First-principles data

Ti2Nb3Si4 (space group P21/c) by r²SCAN -> bulk modulus 175 GPa
Y4GaSnN (space group Cmcm) by r²SCAN -> bulk modulus 78 GPa